[HSE06] MgZr3Rh4 in R-3m, (11-20) surface, 6.8 Å film: E_vac − EF = 4.08 eV
[PBEsol] AuNiSb(110) slab in F4̄3m, 10.6 Å slab: E_vac − EF = 4.89 eV
[r²SCAN+SOC] Pt₂Ti(010) slab in Immm, 9.4 Å slab: E_vac − EF = 4.54 eV
[r²SCAN+SOC] Hf₂N₆ScZr₃(010) slab in C2/m, 14.4 Å slab: E_vac − EF = 2.98 eV
[HSE06] Bi₂CuU(100) slab in P4/nmm, 6.8 Å slab (remark: not the ground state): E_vac − EF = 3.99 eV
[HSE12] NbPtSi in Pnma, (001) surface, 11.0 Å film: E_vac − EF = 4.55 eV
[HSE06] Ag₂Ba₄Pt(110) slab in C2/m, 13.5 Å slab: E_vac − EF = 2.42 eV
[HSE06] Ca3Co4Ga2 in C2/m, (010) surface, 8.2 Å film (remark: doubtful): E_vac − EF = 3.24 eV
[LDA] LaZn2In, (001) film, about 8 Å thick (on the ordered crystal's own axes): E_vac − EF = 3.79 eV
[PBEsol] Ga₄ScTi₂(101) slab in I4/mmm, 12.5 Å slab: E_vac − EF = 4.50 eV
[PBEsol] Co4PdNi3 in C2/m, (010) surface, 6.3 Å film: E_vac − EF = 4.58 eV
[PBEsol] MgScY(100) slab in P4/nmm, 8.4 Å slab: E_vac − EF = 3.21 eV
[MS-B86bl] MoTe₂, Nb substituting for Mo (NbMo) in a sheet, 1-in-12 replacement: E_vac − EF = 4.96 eV
[MVS] Hf₄Pd(110) slab in I4/mmm, 9.0 Å slab: E_vac − EF = 3.85 eV
[LDA] Al₂Cu₄Zn₃(101̄0) slab in P3̄m1, 3.6 Å slab: E_vac − EF = 4.16 eV
[r2SCAN] ScNi2Sb in P63/mmc, (10-10) surface, 10.9 Å film: E_vac − EF = 3.49 eV